Simulation summary

Compound	System	Functional	Remark	ΔE_B(O 1s, initial state) with respect to the pristine-film O average [eV]	ΔE_B(O 1s, initial state) with respect to the same site in the defect-free cell [eV]
InGaZnO4 (amorphous, quench rate = 270 K/ps)	O atom (bonded to 2 In and 2 Zn; 3.56 Å from the defect) at interstitial H (charge -1; as a hydroxyl; nearest metals Ga at 2.5 Å, In at 2.7 Å, Zn at 3.0 Å, In at 3.4 Å and In at 3.5 Å)	r²SCAN	not checked against measurements; a learned potential made the glass; it may ionize in a larger cell; metals trap two of the electrons, and in HSE06 such forms are almost never as stable as charge +1; without the cell's charged background, about 0.2 eV higher per unit of positive charge; with the core hole its sign may differ	-0.19	-0.48
amorphous In-Ga-Zn oxide (In:Ga:Zn = 3:1:2)	O atom (bonded to 1 In and 3 Zn; to 2 In and 2 Zn without the defect; 2.93 Å from the defect) at interstitial H (charge -1; as H on metal; nearest metals Zn at 1.7 Å, Zn at 1.7 Å, In at 3.0 Å, In at 3.2 Å and Ga at 3.3 Å)	r²SCAN	not checked against measurements; a learned potential made the glass; the structure isn't a minimum in HSE06; usually not the lowest form at this charge; includes a lasting rearrangement of the glass; without the cell's charged background, about 0.2 eV higher per unit of positive charge; with the core hole its sign may differ	0.00	0.01
amorphous In-Zn oxide (In:Zn = 1:3)	O atom (bonded to 1 In and 3 Zn; 3.40 Å from the defect) at an O vacancy holding one H (charge -1; as H on metal; the missing O was bonded to 1 In and 3 Zn; nearest metals Zn at 1.5 Å, Zn at 1.7 Å, Zn at 1.8 Å, Zn at 2.6 Å and Zn at 2.9 Å)	r²SCAN	not checked against measurements; a learned potential made the glass; metals trap two of the electrons, and in HSE06 such forms are almost never as stable as charge +1; without the cell's charged background, about 0.2 eV higher per unit of positive charge; with the core hole its sign may differ	-0.33	-0.16
amorphous indium gallium zinc oxide with an atomic ratio of In:Ga:Zn = 2:2:1	O atom (bonded to 1 In and 2 Ga; 3.89 Å from the defect) at interstitial H (charge +1; as a hydroxyl; nearest metals Ga at 2.4 Å, In at 2.5 Å, Ga at 2.7 Å, Ga at 2.8 Å and In at 3.2 Å)	r²SCAN	not checked against measurements; a learned potential made the glass; without the cell's charged background, about 0.2 eV higher per unit of positive charge; with the core hole its sign may differ	0.08	-0.08